Simulation summary

Formula  Symmetry  Case  Method  Remark  Result
bare ruthenium (0001) substrate  -  band of the C-C stretch of CH bonded to two C and Ru (mixed with the bend of CH bonded to two C and Ru; the 3rd highest in wavenumber of 4 such; one mode per cell) at the reacting site after the step aniline → NHPh* + H* (aniline dissociates at a bond to H), A_cell = 1.0 nm²  DFT (PBEsol)  not checked against measurements; the product may have lower forms  out-of-plane IR intensity per cell 0.1 km/mol
fluorinated β-Ga2O3(010), θ(F) = 11.6 nm⁻²  -  reaction Ga* + 3 F* + 2 NH3(g) → Ga vacancy + GaF3(NH3)2(g) at a top Ga atom (originally bonded to 3 F and 2 O), A = 1.37 nm² per surface cell  RPBE//r2SCAN+rVV10  not checked against measurements; the surface is metastable, as it has a lower form  overall ΔE per removed atom 0.29 eV
the gas-phase reaction Cu(nacnac)(OH2) → Cu(nacnac) + H2O  -  nacnac: N,N'-dimethyl-2,4-pentanediiminato  PBE0-D3(BJ)  this method missed its lab check  bond dissociation energy at 298 K (as an enthalpy) 27.3 kJ mol⁻¹; reaction entropy at 298 K and 1 bar 109 J/(mol K)
HBr adsorbed on hydroxylated monoclinic HfO2(-111), with 2.3 terminal OH and 2.3 bridging OH per nm²  -  coverage 0.76 per nm², reacted: split into Br (on Hf) and H (on O), 1 Br-H bond opened  ωB97M-V//r2SCAN+rVV10  not checked against measurements; other products may be lower  reactive chemisorption energy, gas-phase reference (negative = exothermic) -1.88 eV
Rh(cyclo-CH2CH2CHCHCH2CHCHCH)* → Rh* + cyclo-CH2CH2CHCHCH2CHCHCH* on Rh(111)  -  -  RPBE//rev-vdW-DF2  a much lower path may exist; DFT didn't follow the whole path  reaction barrier measured from the adsorbed reactant 1.96 eV
a-SiO2 slab with 4.1 surface OH per nm²  -  reaction O-H* + MoCl5 → O-MoCl4* + HCl at a full inhibitor layer of methanesulfonic acid (bound by MeSO3H + OH* → CH3SO3* + H2O; 3.4 per nm²), less one molecule per cell,, at a gas pressure of 10 Pa, in a 1.45 nm² simulation cell  transition-state theory on r2SCAN+rVV10  not checked against measurements; an unconfirmed saddle; one patch of a glass that a learned potential made; the slab has a lower form; with estimated vibrations  log10 of the attempt frequency for reaction from the adsorbed state in s⁻¹ at 400 °C 13.2; common logarithm of the forward reaction rate coefficient (per second, from the adsorbed state) at 400 °C -0.5
InAs  -  Li-on-In substitution, charge state -2, free-carrier scattering neglected, defect concentration 1 × 10²⁰ cm⁻³, T = 300 K, RTA  r2SCAN + T-matrix and Boltzmann transport  this method missed its lab check on dopants that give free carriers; the defect's scattering is probably a little low; the change in the bonds probably reaches beyond the atoms calculated; the host's gap nearly or wholly closes in this functional  frequency below which phonons carry 50% of the heat 0.86 THz; phonon mean free path (MFP) at which cumulative κ reaches 50% of the total 370 nm
amorphous mixed oxide of indium, gallium and zinc in the atomic proportions 1:1:4  -  In atom (bonded to 4 O; to 5 O without the defect; 2.41 Å from the defect) at an O vacancy (charge 0; the missing O was bonded to 1 In, 1 Ga and 2 Zn; nearest metals Ga at 1.6 Å, Zn at 1.7 Å, In at 2.4 Å, Zn at 2.6 Å and Zn at 3.3 Å)  r2SCAN meta-GGA  such values missed their lab check, which had only other elements; a learned potential made the glass  indium-115 quadrupolar coupling C_Q -201 MHz; η (EFG) 0.35
hydroxylated α-Al2O3(0001) at 15.3 bridging OH per 100 Å² after adsorbing 0.7 HF per 100 Å²  -  A = 1.37 nm² per surface cell  r2SCAN+rVV10  a rebuilt layer, which a real surface needn't reach; from a provisional projection  ICOHP_avg,before of retained Al–O back bonds for surface Al that ends up bonded to 1 added F -4.80 eV; avg. ICOHP (Al–O back bonds, intact), after modification, surface Al bound to 1 added F -4.88 eV
ligand dissociation on Al/Ni-terminated NiAl(110) (*Ni(cyclo[CCHCHCHCH])(CH2CHCH2) → *Ni(CH2CHCH2) + *cyclo[CCHCHCHCH])  -  -  r2SCAN+rVV10//rev-vdW-DF2  this method puts whole depositions too far uphill  reaction energy with each species adsorbed separately 0.38 eV
pristine surface of amorphous InGaZnO4  -  Si atom (bonded to 3 H and N; Si-N 1.78 Å) of intact adsorbed trisilylamine, adsorption density 0.86 nm⁻²  r2SCAN on r2SCAN+rVV10 geometries  one small patch, and a learned potential made the glass; at best metastable, as a reacted form is lower  atoms-in-molecules (AIM) charge on Si in the ground state 2.70 e; final-state Bader charge of Si, including the core-hole charge 1.98 e; Bader electrons gained by the adsorbate upon core-hole creation (overestimates the charge transfer) 0.18
reaction Cu(CH3)* + H* → Cu* + CH4* on Al-terminated θ-CuAl2(001)  -  -  r2SCAN+rVV10//rev-vdW-DF2  this method puts whole depositions too far uphill; the surface itself rearranges  reaction energy with each species adsorbed separately -0.50 eV
amorphous In-Zn-O with In:Zn = 1:2  -  O atom (bonded to 1 In and 3 Zn; 3.14 Å from the defect) at an O vacancy (charge 0; the missing O was bonded to 2 In and 2 Zn; nearest metals In at 1.5 Å, Zn at 1.9 Å, In at 2.6 Å, Zn at 3.0 Å and Zn at 3.0 Å)  LAK on r2SCAN geometries  such values missed their lab check; a learned potential made the glass  ¹⁷O quadrupolar coupling constant C_Q -1.98 MHz
Si  -  substitutional O dopant, uncharged defect, oxygen relaxed away from the ideal site, effectively an interstitial with an adjacent vacancy  DFT (PBEsol)  from a small supercell, whose images affect the defect strongly  interatomic distance from O to each of its 2 nearest Si among the neighbours of O and of its original site 1.70 Å; O–Si bond-stretching force constant k (2 closest Si among the neighbours of O and of its original site) 14.4 eV/Å²; O–Si distance (3rd to 4th nearest Si among the neighbors of O and of its initial site) 2.95 Å; radial force constant for the 3rd to 4th shortest O–Si contacts (counting Si atoms neighbouring O or its unrelaxed site) 0.1 eV/Å²
Σ17 (530)[001] symmetric tilt boundary in bcc molybdenum containing sulfur impurities  -  interstitial segregant, 3.46 atoms/nm² of boundary  LAK + Landauer transport  the same calculation in r2SCAN missed its lab check on pure metals' clean boundaries; the solute changed the boundary's structure; may not be converged  added area-specific resistance vs. the undoped boundary 0.146 fΩ m²; RA product 1.08 fΩ m²; mean electron reflectivity 55.6 %; Landauer conductance per unit area 0.5135 ×10¹⁵ S/m²
B substituting for In in free-standing monolayer InSe  -  -  dielectric-dependent range-separated hybrid r2SCAN  the defect holds the carrier little better than the perfect sheet does; a charge is only barely stable; such values missed their lab check  trap level Et − Ev (+2/+1) 0.27 eV; trap depth Ec − Et (+2/+1) 2.91 eV; defect level ε(+2/+1) with respect to the vacuum level -6.68 eV
single B adatom on one-layer MoS2  -  -  HSE06//r2SCAN+rVV10  the same calculation in r2SCAN+rVV10 missed its lab check on barriers; the adatom is metastable, as it's lower once it enters or rearranges the surface; it may sink or react before it hops  hopping barrier along the easiest diffusion direction 0.481 eV
the reaction Hf(NH)Br* → Hf(NH)* + Br* on Hf/N-terminated HfN(100)  -  -  r2SCAN+rVV10//rev-vdW-DF2  this method puts whole depositions too far uphill; the program warned about an electronic state  reaction energy with each species adsorbed separately 0.85 eV
second intermediate in the aqueous cleavage of the Ge-Si bond of GeH3-SiH3 (a cluster model of SiGe) by F⁻  -  3 further explicit waters, etchant at 1 mol/L, direct path with no adduct; at this point: with the bond broken and a new group on the center  ωB97M-V/SMD//B3LYP-D4  -  intrinsic atomic orbital (IAO) charge on the Ge center 0.85 e; IAO-derived partial atomic charge on the Si being displaced -0.29 e
zinc blende Si0.5Ge0.5  -  Cd-on-Si substitution, alloy with ordered site occupancy, spin-only moment 2 μ_B at charge state 0, 1 μ_B at charge state -1  DD-r2SCAN + one-dimensional multiphonon theory with HSE06 coupling  the spin is unsure; from an extrapolated curve; other routes probably dominate; such values missed their lab check badly, and real capture can be far faster  direct multiphonon hole capture cross-section at 300 K, charge state -1 4.9e-17 cm²
CaRhSn2  Cmcm  r2SCAN structure, axes a < c < b  r2SCAN + Boltzmann transport with a constant mean free path  this method missed its lab check; a component's sign depends on the scattering that is assumed  ordinary low-field Hall coefficient RH for B ∥ a at 295 K (negative for electrons) -1.16 ×10⁻¹⁰ m³/C; low-field Hall coefficient R0 for H ∥ b at T = 295 K 6.32 ×10⁻¹⁰ m³/C; normal Hall coefficient at 295 K in a weak magnetic field parallel to c (negative for n-type conduction) 2.53 ×10⁻¹⁰ m³/C; 295 K ordinary Hall coeff. (low field, avg. over directions, − for electrons, + for holes) 2.56 ×10⁻¹⁰ m³/C
4H-SiC  P63mc  vacancy of C next to a vacancy of C, 4H polytype, charge -1, spin 1/2, on the quasi-cubic site of C and the quasi-cubic site of C, about C1 symmetry  PBEsol on HSE06 geometries  -  total spin population on the C atoms 0.28 electrons; total spin population on the Si atoms 0.72 electrons
heavily tantalum-doped β-Ga2O3 (C2/m) with dopants occupying 4.17% of the gallium sites (1.6×10²¹ atoms/cm³)  -  r2SCAN cell dimensions of the dopant-free crystal, periodic neutral dopants on 6-coordinate sites with O ligands, spin-orbit effects excluded  HSE06 on r2SCAN geometries  this method missed its lab check  computed energy gap change of the dopant-free host with an equal number of excess electrons in a homogeneous neutralizing background -0.168 eV; absorption-edge blueshift for the pristine host with as many added electrons and a uniform compensating background 1.290 eV; conductivity effective mass of the undoped host with an equal electron concentration in jellium 0.450 m_e; unscreened plasma frequency of the undoped host with the same number of electrons in a jellium background 2.20 eV
zinc-blende GaAs  F-43m  H on As's site  HSE06 hybrid DFT  -  distance between H and its nearest neighbor Ga in the +2 charge state 1.62 Å; Δr(H) from the lattice site, q = +2 0.74 Å; distance between H and its nearest neighbor Ga in the 0 charge state 1.55 Å; Δr(H) from the lattice site, q = 0 0.94 Å; distance between H and its nearest neighbor Ga in the -2 charge state 1.60 Å; Δr(H) from the lattice site, q = -2 1.12 Å
amorphous Ga-Zn-O with Ga:Zn = 2:1  -  O atom (neighbours Ga at 1.90 Å (which has 4 O), Ga at 1.94 Å (3 O), Zn at 1.97 Å (4 O), Zn at 2.12 Å (4 O); 2.9 Å from the defect) at interstitial H (charge -1; as H on metal; nearest metals Ga at 1.6 Å, Ga at 1.9 Å, Ga at 2.6 Å, Zn at 2.7 Å and Zn at 3.2 Å)  LAK on r2SCAN geometries  such values missed their lab check; a learned potential made the glass; usually not the lowest form at this charge; the sign means little, as η is near 1  ¹⁷O quadrupolar coupling constant C_Q 2.86 MHz; η (EFG) 0.98
breaking of the silicon–germanium bond of Si(GeH3)(OH)2-GeH3, a cluster mimicking SiGe, by the F⁻ anion with the NH4⁺ cation in water  -  3 additional explicit water molecules, 1 M preassociated etchant, associative pathway  PBE0-D3(BJ)/SMD//B3LYP-D4  this method missed its lab check; ωB97M-V's barriers for Ge and SiGe are far above those from measured etch rates  ΔG‡(25 °C, largest rise from reactants or any earlier minimum) 42.2 kJ mol⁻¹; log10 of the reaction rate per bond in 1/s from the Eyring equation at 25 °C with the preassociated etchant complex at 1 M 5.4
the gas-phase dissociation V(CF3)Cl3 → VCl3 + CF3  -  -  r2SCAN-D4//ωB97X-D3(BJ)  not checked against measurements  BDE at 0 K 1.81 eV
Mo-substitutional Hf in freestanding ML 2H-MoTe2  -  -  r2SCAN+rVV10 + SOC  such values missed their lab check  trap level Et − Ev (−1/−2) 1.02 eV; trap depth Ec − Et (−1/−2) 0.02 eV; defect level ε(-1/-2) with respect to the vacuum level -3.93 eV
amorphous In-Ga-Zn oxide (In:Ga:Zn = 2:1:2)  -  O atom (bonded to 2 In and 1 Zn; 3.93 Å from the defect) at interstitial H (charge -1; as H on metal; nearest metals Zn at 1.5 Å, Zn at 1.9 Å, Zn at 2.3 Å, In at 2.7 Å and Zn at 3.3 Å)  HSE06 on r2SCAN geometries  such values missed their lab check; a learned potential made the glass; usually not the lowest form at this charge; includes a lasting rearrangement of the glass; the sign means little, as η is near 1  ¹⁷O quadrupolar coupling constant C_Q 4.78 MHz
amorphous In-Zn-O with In:Zn = 1:3  -  18 In atoms, quenched structure 4, no defects  HSE06 on r2SCAN geometries  such values missed their lab check, which had only other elements; a learned potential made the glass  mean absolute ¹¹⁵In quadrupolar coupling constant C_Q over all sites 189 MHz; mean absolute value of C_Q (e²qQ/h) for ¹¹⁵In in the 9 InO5 polyhedra 223 MHz; mean absolute value of C_Q (e²qQ/h) for ¹¹⁵In in the 9 InO6 polyhedra 155 MHz
a-Si3N4 with 4.3 NH2/nm² and 4.3 NH/nm²  -  reaction N-H* + MoO2Cl2 → N-MoO2Cl* + HCl at a full inhibitor layer of butanoic acid (bound by nPrCOOH + NH2* → C4H7O2* + NH3; 4.3 per nm²), slab cell with a surface area of 1.16 nm²  r2SCAN+rVV10  not checked against measurements; its edge-sharing tetrahedra may be unusually reactive; one patch of a glass that a learned potential made; the slab has a lower form  transition-state energy relative to the separated reactants 0.52 eV; transition-state energy relative to the adsorbed state 1.49 eV; reaction energy with the products still adsorbed, referenced to the separated reactants -0.18 eV; overall energy change of reaction from isolated reactants to isolated products 0.32 eV
a free-standing (111) film of 5 cation layers cut from polar orthorhombic (Pca21) ZrO2  -  polar axis c, 1×2 cell, with 3 × (OH⁻ added on the positive face and H⁺ added on the negative face) per 92 Å² cell  r2SCAN+rVV10  the same calculation in HSE06 missed its lab check; sensitive to the arrangement of H; the k-mesh can miss a band edge  IP (bulk VBM, P⁺ surface) 6.56 eV; IE from the bulk valence band edge (P⁻ face) 5.90 eV